Calculated properties

| compound | space group | case | method | ionization potential [eV] | lab value |
|---|---|---|---|---|---|
| Sn₂SSe(112̄0) slab | R3̄m, no. 166 | 4.1 Å thick layer | DFT-PBEsol | 4.86 | - |
| α-cristobalite silicon(IV) oxide(001) slab | P4₁2₁2, no. 92 | 8.9 Å thick layer | DFT-PBE | 8.11 | SiO2 (amorphous): ionisation energy 9.4 eV |
| WZ indium monophosphide(101̄0) slab | - | 10.8 Å thick layer | vdW-DF-cx | 5.22 | InP (F-43m): ionisation energy 5.7 eV (sum of gap and electron affinity) |
| Li₂CoTiO₄(010) slab | C2/m, no. 12 | 5.9 Å thick layer | DFT-PBE | 4.66 | - |